DFT results

When PbYAuO5 [P42_12] (no spin) is calculated with r²SCAN+rVV10, the enthalpy of formation is -1.74 eV/atom.

When the (11-22) face of ScZn2 [P6_3/mmc] is calculated with r²SCAN, the work function Φ is 3.83 eV.